According to HSE06 with spin–orbit coupling, electrons in Ba2LaBiO6 (space group C2/m) has an absolute Seebeck coefficient S(T = 900 K) at doping level N = 1e+18 cm⁻³ of -594 uV/K, an absolute Seebeck coefficient S(T = 900 K) at doping level N = 1e+19 cm⁻³ of -398 uV/K, an absolute Seebeck coefficient S(T = 900 K) at doping level N = 1e+20 cm⁻³ of -223 uV/K and an absolute Seebeck coefficient S(T = 900 K) at doping level N = 1e+21 cm⁻³ of -94 uV/K.